Computed values

When the (11-20) surface plane of HgK2Cs2Sb2 (No. 166) (15.2 Å thin film) is calculated with HSE06, the nearest-neighbor distance averaged over all atoms is 3.257 Å, the distance between the top and bottom atomic planes of the slab is 13.01 Å and the minimum atomic pair distance r_min is 2.663 Å.
We ran r²SCAN on the (11-20) surface of LaNiCu2 (R3m) (6.2 Å film) and found that its nearest-neighbor distance averaged over all atoms is 2.440 Å, its distance between the top and bottom atomic planes of the slab is 4.467 Å and its minimum atomic pair distance r_min is 2.352 Å.